Calculated properties

With r²SCAN+rVV10, we obtain for Hf2CoNiSi2 in #160 a N(E) within ~0.4 eV of EF of 0.761 states/eV per atom, a spin polarization ratio near the Fermi energy of -33.72 % and a largest local spin magnetic moment μ_spin of 0.657 μB.

With N12, we obtain for a (0 1 0)-oriented surface of BaSnS3 in #62 (7.9 Å film) an ionization potential (IP) of 5.26 eV.

Calculations on Ba2Mg6SiGe2 in Amm2 with HSE06 hybrid DFT yield a calculated energy band gap of 0.00 eV.

With HISS, we obtain for the (001) surface of V11Fe in Immm (12.4 Å film) a N(E) within ~0.2 eV of EF of 0.853 states/eV per atom.

Calculations on sodium peroxide in #71 with HSE06 hybrid DFT yield a lattice parameter a of 3.577 Å, a b-axis lattice constant of 4.846 Å, a lattice constant c of 6.037 Å, a ρ of 2.474 g/cm^3, an average nearest-neighbor distance ⟨dNN⟩ of 1.919 Å and a separation of the closest pair of atoms of 1.494 Å. In the lab, NaO (hexagonal, P-62m) shows a density of 2.6 g/cm³.

Calculations on a (101) film of PtSi (about 8 Å thick) with optB86b-vdW yield a N(E) within ~0.2 eV of EF of 0.472 states/eV per atom.

Calculations on Hf6C3O2 in #12 with SCAN+rVV10 (remark: doubtful: it includes the strain energy of another functional's geometry) yield a formation energy of -1.71 eV atom⁻¹.

With rev-vdW-DF2, we obtain for NbV3S12 in #1 a ρ of 3.772 g/cm^3, an average nearest-neighbor distance ⟨dNN⟩ of 2.248 Å, a lattice parameter a of 4.837 Å, a b-axis lattice constant of 6.536 Å, a lattice constant c of 8.836 Å and an average distance from Nb to its 8 nearest neighbors of 2.518 Å.

Calculations on Mn2Fe2Co3 in Imm2 with MEAM (force field) yield a lowest optical-branch frequency at the BZ center (negative for an imaginary mode) of 71.77 cm-1.

Calculations on a ruthenium substitutional on zirconium in orthorhombic perovskite calcium zirconate (1 in 8) with r2SCAN meta-GGA yield a M_tot per cell of 2 μB and a largest local spin magnetic moment μ_spin of 1.275 μB.

Calculations on La2Au4Ga3Sb in P-4m2 with BLYP yield a N(E) within ~0.4 eV of EF of 0.504 states/eV per atom.

Calculations on Hg substituting for Al (next to 5 Al and 6 Cu) in η2-AlCu in C2/m (1 in 15) with mBEEF yield a N(E) within ~0.4 eV of EF of 0.193 states/eV per atom.

With DFT (PBEsol), we obtain for a (1 1 0)-oriented surface of MgHN in #40 (7.0 Å film) an ionization potential (IP) of 4.53 eV.

Calculations on Ti substituting for Zr (next to 3 Ir and 4 P) in Zr2IrP in P-1 (1 in 16) with PET-OMat-S (machine-learned potential) yield a ΔE_sub of 0.56 eV.

With BEEF-vdW, we obtain for the (110) surface of FePdAl2 in P4/mmm (6.2 Å film) a total magnetic moment per atom of 0.38 μB/atom.

Calculations on Mg2ZrRh in #216 with r2SCAN meta-GGA yield a lattice parameter a of 6.608 Å.

Calculations on FeCo2Pt3Ni2 in P4mm with r²SCAN+rVV10 yield a total magnetic moment per atom of 1.23 μB/atom.

Calculations on a (1 1 0)-oriented surface of NbRhAl2 in #123 (6.2 Å film) with DFT-LDA yield a N(E) within ~0.2 eV of EF of 0.842 states/eV per atom.

Calculations on Au2As4OF23 in #1 with DFT-LDA yield a N(E) within ~0.4 eV of EF of 0.109 states/eV per atom.

With HSE06 hybrid DFT, we obtain for the (11-20) surface of LaFeO3 in R-3c (5.4 Å film) (remark: doubtful) a calculated energy band gap of 1.50 eV.

Calculations on a neutral Co-on-Ti antisite (site 1 of 3) in Ti5Co6Ni in C2/m (24-atom cell, from the pure elements) with r2SCAN meta-GGA yield a ΔEf of -0.25 eV.

Calculations on W2Co3Cu2Ni in #5 with SevenNet-0 (machine-learned potential) yield a highest zone-center phonon frequency of the computed cell of 310.2 cm-1 and an energy relative to the composition-weighted average of W2Co3Ni3 and W2Co3Cu3 in their R32 forms of 6.205 meV/atom.

With r²SCAN+D3(BJ), we obtain for an indium substitutional on tin (site 1 of 2) in Ta2Sn3Se10 in #2 (1 in 6) a lattice parameter a of 3.690 Å, a b-axis lattice constant of 7.225 Å, a lattice constant c of 14.45 Å, a mean dopant–neighbour distance over the 6 closest atoms of 2.744 Å and a change in average atomic volume of 0.158 %.

With TASK, we obtain for Sc5Sb4Te in #87 a calculated energy band gap of 0.00 eV.

With DFT (PBEsol), we obtain for a film, in (100) orientation, of LuZnSn2 (about 8 Å thick, with Sc for the outermost Lu) a N(E) within ~0.2 eV of EF of 0.666 states/eV per atom.

Calculations on BaSrSnO4 in #63 with r²SCAN-L (remark: doubtful) yield a mh* (harmonic average over directions) of 1.513 m0.

Calculations on a neutral vacancy on the niobium sublattice in PbNbO3 in #221 (40-atom cell) with PBEsol+DMFT yield a long-time d-shell moment in the paramagnet (maximum over sites) of 0.189 μB and a largest instantaneous d-shell magnetic moment of 1.422 μB.

With GAM, we obtain for InGaF6 in R-3 an effective mass of electrons of 0.51 m0.

Calculations on ordered In0.75Al0.25N in #6 with HSE06 hybrid DFT yield a lattice parameter a of 5.535 Å, a b-axis lattice constant of 3.415 Å and a lattice constant c of 11.90 Å.

Calculations on PdNi2S4 in #141 with DFT-LDA yield a N(E) within ~0.4 eV of EF of 0.578 states/eV per atom.

With r²SCAN+rVV10, we obtain for Cd2HgTe3 in Pmn21 an average volume per atom of 34.7 Å³ per atom.

With DFT (PBEsol), we obtain for Sc3WHf3N8 in R-3m a N(E) within ~0.4 eV of EF of 0.282 states/eV per atom.